Calculated properties

crystal, case, functional, remark, quadrupole coupling C_Q of ²H [MHz], field-gradient asymmetry η
a-InGaZnO4 cooled at a rate of 270 × 10¹² K/s, "H atom (of a hydroxyl; nearest O at 0.971 and 1.97 Å; its O has Ga at 1.92 Å (which has 5 O), Zn at 2.01 Å (4 O), In at 2.50 Å (5 O)) at interstitial H (charge -1; as a hydroxyl; nearest metals Zn at 2.4 Å, Ga at 2.4 Å, Ga at 2.5 Å, In at 2.7 Å and Zn at 2.7 Å)", HSE06 on r2SCAN geometries, "such values missed their lab check, which had only other elements; a learned potential made the glass; the structure isn't a minimum in HSE06; it may ionize in a larger cell; metals trap two of the electrons, and in HSE06 such forms are almost never as stable as charge +1", 0.279, 0.05